LaAuO2 (R-3m) was studied in HSE03, where its computed direct band gap equals 3.754 eV.